DFT results

Substitutional germanium on the indium site (Ge_In) (site 5 of 6) in In6Al2N7As [Cm] (1/12 substitution) was studied in PBE, where its substitutional energy equals 0.44 eV.
Within r2SCAN, substitutional carbon on the nitrogen site (C_N) (site 1 of 3) in scandium indium nitride Sc3In2N5 [C2/m] (1/15 substitution) is found to have a substitutional energy of 3.95 eV.
Within r²SCAN+rVV10, substitutional tungsten on the niobium site (W_Nb) in intermetallic TaNb2Co3 [P4/mmm] (1/8 substitution) (remark: doubtful: it includes the strain energy of another functional's geometry) is found to have a substitutional energy of 0.77 eV.
Within MACE-MPA-0 (machine-learned potential), substitutional arsenic on the sulfur site (As_S) (next to 1 Ge and 2 Sn) in SnGeS3Se [C2/m] (1/12 substitution) is found to have a substitutional energy of 1.30 eV.
Fe substituting for Sn in SnGeSe4 [I-4] (1 in 5) was studied in PBEsol (remark: doubtful: it includes the strain energy of another functional's geometry), where its substitutional energy equals 1.44 eV.
Within PET-MAD-S 1.6+D3(BJ) (machine-learned potential), substitutional chlorine on the selenium site (Cl_Se) (site 7 of 7) in Mo4SSe7 [P3m1] (1/21 substitution) is found to have a substitutional energy of -0.03 eV.
Within PBE, substitutional zinc on the tin site (Zn_Sn) in intermetallic Mn2HgSn [Pmmm] (1/8 substitution) is found to have a substitutional energy of -0.23 eV.
Substitutional arsenic on the silicon site (As_Si) (next to 2 Ge, 3 Si, 2 V and 3 W) in VW2Ge3Si3 [Cm] (1/9 substitution) was studied in rVV10 (remark: doubtful: it includes the strain energy of another functional's geometry), where its substitutional energy equals 0.70 eV.
N substituting for O in MgZnO2 [R-3m] (under +2.4% of biaxial strain in the (0001) plane ({111} on the underlying cubic axes), 1 in 14) was studied in WC, where its substitutional energy equals 4.89 eV.
Within MACE-MPA-0 (machine-learned potential), substitutional phosphorus on the selenium site (P_Se) (site 2 of 2) in Al4TeSe2S [P3m1] (1/8 substitution) (remark: doubtful: it includes the strain energy of another functional's geometry) is found to have a substitutional energy of 1.28 eV.
Substitutional fluorine on the oxygen site (F_O) (3-fold site) in sodium lithium niobium oxide NaLiNb2O6 [R3] (1/24 substitution) was studied in vdW-DF-cx (remark: doubtful: it includes the strain energy of another functional's geometry), where its substitutional energy equals -0.02 eV.
Substitutional arsenic on the silicon site (As_Si) in Pd6GeSi2 [P31m] (1/6 substitution) was studied in PBEsol, where its substitutional energy equals 0.77 eV.
Within PBEsol, substitutional phosphorus on the germanium site (P_Ge) (10-fold site) in magnesium gold titanium germanide MgAu2TiGe2 [R3m] (1/8 substitution) is found to have a substitutional energy of 0.67 eV.
Cu substituting for Pt in Ti2Pt2SiGe [P-4m2] (1 in 8) was studied in PBEsol, where its substitutional energy equals 2.54 eV.
Within SevenNet-0 (machine-learned potential), N substituting for C (site 3 of 3) in Sn5SiC6 [P31m] (1 in 18) is found to have a substitutional energy of -1.44 eV.
Within PET-OMat-S (machine-learned potential), substitutional silicon on the aluminum site (Si_Al) in gallium aluminum arsenide GaAlAs2 [Pmn2_1] (1/8 substitution) is found to have a substitutional energy of 1.27 eV.
Substitutional antimony on the arsenic site (Sb_As) in proustite (silver thioarsenite) (1/4 substitution) was studied in PBE (remark: doubtful: it includes the strain energy of another functional's geometry), where its substitutional energy equals -0.24 eV.
Substitutional tantalum on the niobium site (Ta_Nb) in calcium bismuth niobium oxide Ca2BiNbO6 [Amm2] (1/4 substitution) was studied in PBE, where its substitutional energy equals -0.41 eV.
Substitutional antimony on the cadmium site (Sb_Cd) in cadmium sulfide [P-3m1] (1/18 substitution) was studied in SevenNet-0 (machine-learned potential), where its substitutional energy equals 0.92 eV.
Substitutional bismuth on the selenium site (Bi_Se) (site 1 of 3) in W3MoS5Se3 [Cm] (1/6 substitution) was studied in r²SCAN+rVV10 (remark: doubtful: it includes the strain energy of another functional's geometry), where its substitutional energy equals 2.48 eV.
Within SevenNet-l3i5 (machine-learned potential), Pb substituting for In (site 1 of 4) in In4P3As [P1] (1 in 16) is found to have a substitutional energy of 0.83 eV.
Substitutional sulfur on the nitrogen site (S_N) (next to 2 Ge and 1 Si) in Ge3Si3N8 [P-6] (1/16 substitution) was studied in PBEsol, where its substitutional energy equals 3.79 eV.
Within PET-OMat-S (machine-learned potential), Ca substituting for Y (20-fold site) in YCo4B [P6/mmm] (1 in 6) is found to have a substitutional energy of 1.18 eV.
Substitutional lead on the tin site (Pb_Sn) in tin germanide SnGe [P3m1] (1/18 substitution) was studied in LAK (remark: doubtful: it includes the strain energy of another functional's geometry), where its substitutional energy equals 0.42 eV.